Computed values

Crystal & Space group & System & Theory & Remark & Result \\
\hline
TaCp(CO)4 adsorbed on Al-terminated Al3Ta(110) precovered with 17.2 Al per nm² & - & 1.86 nm² surface supercell & rev-vdW-DF2 & - & adsorbate net charge from Bader charge analysis -2.39 e; Δφ on adsorption -0.48 eV; maximum harmonic vibrational wavenumber of the adsorbate 3157 cm-1 \\
gaseous CH3CHFCH3 & - & name: 2-fluoropropane & ωB97M-V without VV10//ωB97X-D3(BJ) & - & dipole moment 1.99 D; isotropic static electronic polarizability 6.13 Å^3 \\
gaseous CrOCl3⁺ & - & singlet, cation of: trichlorooxochromium & B2GP-PLYP-D3(BJ)//ωB97X-D3(BJ) & - & singlet–triplet splitting ΔEST (triplet minus singlet, no ZPE) 3.66 eV \\
germanium (space group Fd-3m) substitutionally doped with silicon to 3.4×10²⁰ atoms/cm³ (0.781 atomic percent) & - & periodic charge-neutral doping, pristine r2SCAN lattice constants, SOC not included, using the L-valley conduction band edge & LAK on r²SCAN geometries & not checked against measurements & height of the zone-center valley above the bottom of the conduction band in the pure host 0.032 eV; change in Γ-valley energy upon doping, measured from the conduction band edge 0.009 eV; Ec(0.81 ΓX) − E_CBM in the undoped host 0.300 eV; doped-minus-undoped energy of the conduction valley at fraction 0.81 along Γ–X, each referenced to its own band edge -0.006 eV \\
a-In–Ga–Zn–O with cation ratio In:Ga:Zn = 5:1:6 & - & O atom (of a hydroxyl; neighbours Zn at 2.03 Å (which has 4 O), In at 2.29 Å (5 O); H at 0.988 Å; 0.99 Å from the defect) at interstitial H (charge -1; as a hydroxyl; nearest metals In at 2.6 Å, Zn at 2.6 Å, In at 2.7 Å, Zn at 2.7 Å and In at 2.8 Å) & LAK on r²SCAN geometries & such values missed their lab check; a learned potential made the glass; the structure isn't a minimum in HSE06; it may ionize in a larger cell; metals trap two of the electrons, and in HSE06 such forms are almost never as stable as charge +1 & ¹⁷O C_Q -5.71 MHz; electric field gradient asymmetry parameter 0.46 \\
an interstitial N2 molecule in amorphous In-Ga oxide (In:Ga = 1:5) & - & at a site beside a void where it rests at charge 0 as an N2 molecule, with N bonded to no metal, and N bonded to no metal, Fermi level at the conduction band minimum, against N2 gas & DFT (r2SCAN) & a learned potential made the glass; not checked against measurements; without dispersion; one site in one model & E^f (q = 0) 1.10 eV \\
gaseous ZrMeCl2 & - & name: dichloro(methyl)zirconium & r²SCAN-D4//ωB97X-D3(BJ) & not checked against measurements & IP_vert 7.57 eV; adiabatic ionization potential 7.22 eV; EA_v 0.80 eV \\
β-Si3N4(0001) with mixed OH/NH termination (6.0 and 6.0 groups per nm², respectively) & - & reaction O-H* + Ru(dmpd)2 → O-Ru(dmpd)* + Hdmpd (Ru(dmpd)2 = bis(2,4-dimethylpentadienyl)ruthenium), 1.50 nm² surface unit cell & optB88-vdW//r²SCAN+rVV10 & not checked against measurements; the slab has a lower form & ΔE, separated reactants → adsorbed products -0.59 eV; ΔE, separated reactants → separated products 0.77 eV; ΔE_rxn (separated reactants → separated products, surface annealed) 0.61 eV; by-product desorption energy 1.36 eV \\
monoclinic ZrO2 & - & Cl-on-O substitution, charge 0, spin 1/2, on the O site with 3 Zr at a mean 2.09 Å, about C1 symmetry, nucleus: Zr with 6 O at 2.10 to 2.27 Å and 1 Cl at 2.44 Å, with the most spin & hybrid DFT (HSE06) & hardly checked against measurements for such a metal; the orbital term is left out, and may be large; the isotropic part lacks core polarization & ⁹¹Zr anisotropic hyperfine coupling constant b (A∥ = a + 2b) -10.6 MHz \\
gaseous Si(NHiPr)(NMe2)3 & - & - & PBE0-D3(BJ) & - & dipole moment 0.29 D; ε_HOMO -5.85 eV; calculated ε_LUMO − ε_HOMO 5.59 eV; ZPVE 946.5 kJ mol⁻¹; S°_298 597 J/(mol K); harmonic frequency of the mode with the highest IR intensity 2974 cm-1 \\
low-cristobalite SiO2(101) carrying 4.9 Si-H moieties per nm² & - & reaction Si-H* + Ru(tmm)(CO)3 → Si-Ru(CO)3(tmm·H)* (Ru(tmm)(CO)3 = tricarbonyl(trimethylenemethane)ruthenium), supercell area 1.63 nm², p_gas = 10 Pa & transition-state theory on ωB97M-V//r²SCAN+rVV10 & r2SCAN+rVV10 missed its lab check on sticking probabilities; with estimated vibrations & log10(r_net / s⁻¹) per site at 150 °C, competing reactions neglected -26.9; log10(r_net / s⁻¹) per site at 250 °C, competing reactions neglected -21.6; log10(r_net / s⁻¹) per site at 350 °C, competing reactions neglected -18.0; log10(r_net / s⁻¹) per site at 450 °C, competing reactions neglected -15.4 \\
cleavage of the Sn–O bond by aqueous F⁻ in the Sn(OH)3-OSn(OH)3 cluster model of SnO2 & - & no further explicit waters, etchant at 1 mol/L, a path on which the metal first binds the new group & PBE0-D3(BJ)/SMD//B3LYP-D4 & this method missed its lab check; in ωB97M-V/SMD it lies below a neighboring minimum, so is no barrier from that side; includes the metal's uptake of water; the metal may hold too few waters; with so few waters the separated reactants lie too high, so the etchant seems too reactive; forms with a further bridge, which can be much lower, were left out & free energy of the Sn–F bond-forming transition state TS1 relative to the isolated reactants at 25 °C -51.9 kJ mol⁻¹ \\
Al3Sc & Pm-3m, No. 221 & glide on (111) with slip vector 1/6[11-2], interlayer gap 2.43 Å at the cut, pre-stretched by 3% along the slip-plane normal, stress held constant and its work counted & LDA on r²SCAN geometries & not checked against measurements & unstable SFE with out-of-plane relaxation only 493 mJ/m²; generalized stacking fault energy (GSFE) at the end of the slip path, relaxed only normal to the fault plane 446 mJ/m² \\
InGaZnO4 in a low-density amorphous state at 5.53 g/cm³ & - & In atom (bonded to 6 O; to 5 O without the defect; 2.61 Å from the defect) at interstitial H (charge +1; as a hydroxyl; nearest metals In at 2.5 Å, Zn at 2.6 Å, In at 2.6 Å, Zn at 2.7 Å and Ga at 2.9 Å) & DFT (r2SCAN) & not checked against measurements; a learned potential made the glass; includes a lasting rearrangement of the glass; without the cell's charged background, about 0.2 eV higher per unit of positive charge; with the core hole its sign may differ & initial-state In 1s binding energy relative to the average for indium in the defect-free film 0.33 eV; change in the atom's initial-state In 1s binding energy on introducing the defect 0.12 eV \\
the gas-phase ion-pair formation e⁻ + NbF5(AsH3) → NbF4(AsH3)⁺ + F⁻ + e⁻ & - & - & r²SCAN-D4//ωB97X-D3(BJ) & not checked against measurements & thermochemical threshold at 0 K 9.40 eV \\
Cl diffusing through the bulk of bcc W & - & - & DFT (r2SCAN) & this method missed its lab check & diffusion barrier of the Cl_WV_W pair 2.94 eV; migration barrier of the Cl interstitial or interstitialcy 0.11 eV \\
wurtzite AlN & P63mc & Ga on Al's site next to interstitial H, charge +1, atom: Ga with 4 N at 1.93 to 1.95 Å, part of the defect & r²SCAN ΔSCF & such values missed their lab check, which had only other elements & Ga 2p binding energy minus that of gallium substituting for aluminum in charge state 0 0.49 eV; initial-state contribution to the Ga 2p core-level shift relative to substitutional Ga on the Al site in charge state 0 0.48 eV; core-hole screening contribution to the Ga 2p binding-energy shift with respect to substitutional Ga_Al with charge 0 0.01 eV \\
an antiparallel bilayer of SnS2 sliding from AbC AcB to AbC BaC stacking & - & under a vertical pressure of 8 GPa, sites lettered from the bottom, anions in capitals & optB86b-vdW & the same calculation in r2SCAN+rVV10 missed its lab check; sensitive to the choice of valence shells & shear DW width (FK model) 1.58 nm \\
Mo(acac)3/HCHO thermal ALD process for Mo on Mo(110) & - & doses: 10 Pa for 2 s then 100 Pa for 10 s, with 5 s purges, acac: acetylacetonate & a mean-field microkinetic model on RPBE//rev-vdW-DF2 (worse than guessing on published processes) & this model missed its lab check; the precursor already loosens a ligand as it lands; the model has no sink for the precursor's carbon, so any that stays limits growth; saturation is unsure, as dense layers rebuild the surface; no growth of Mo, with solid C favoured; that may be false, as this functional puts deposition too far uphill; not yet steady & net growth per cycle (GPC) of Mo at 200 °C 0.00 atoms/nm² \\
a-In–Ga–Zn–O with cation ratio In:Ga:Zn = 4:2:3 & - & O atom (bonded to 2 In and 1 Ga; 3.39 Å from the defect) at an O vacancy holding two H (charge +2; as one H on metal and a hydroxyl; the missing O was bonded to 3 In; nearest metals In at 2.1 Å, In at 2.5 Å, Zn at 2.8 Å, In at 2.9 Å and Zn at 3.4 Å) & HSE06 on r²SCAN geometries & such values missed their lab check; a learned potential made the glass & ¹⁷O C_Q 3.85 MHz \\
oxygen vacancy in amorphous indium–gallium–zinc oxide (In:Ga:Zn atomic ratio 3:1:2) & - & 168-atom model no. 6 & HISS & a learned potential made the glass; not checked against measurements; the highest saddle's energy is only estimated; corrected for the glass's own relaxation; a lower path may be missing & minimax barrier for long-range diffusion starting at the lowest-energy site, charge state +2 1.62 eV \\
reaction InH2(AsH3)(g) + e⁻ → InH2(g) + AsH3⁺(g) + 2e⁻ & - & - & ωB97M-V//ωB97X-D3(BJ) & not checked against measurements & thermochemical threshold at 0 K 9.94 eV \\
AlAs & F-43m, No. 216 & extrinsic Frank partial, Burgers vector b = 1/3⟨111⟩, dislocation line ∥ ⟨110⟩, stacking fault plane (111), most stable core found, periodic dipole array, core–core distance 19 Å & DFT (r2SCAN) & not checked against measurements; the cell has little or no gap, so it may not be converged & smallest Al-As bond distance at the Al core 2.38 angstrom; maximum Al–As bond length at the Al core 2.64 angstrom; length of the shortest aluminum-aluminum bond at the Al core 2.61 angstrom; length of the most extended aluminum–aluminum bond at the aluminum core 2.70 angstrom \\
p(2×2) asymmetric-dimer reconstruction of clean Si(100) & - & C atom (bonded to 3 H and C) of intact adsorbed EtSH, surface concentration Γ = 0.85 nm⁻² & PBEsol ΔSCF on r²SCAN+rVV10 geometries & its lab check passed, but had no case like this; at best metastable, as a reacted form is lower & C 1s BE (vs. E_vac of the adsorbate-free surface, one-point calibration to experiment) 290.41 eV \\